Formula, Symmetry, Functional, Average distance d_avg from Br to the 4 nearest atoms [Å]
K2In2I5Br, P1, HSE06 hybrid DFT, 3.246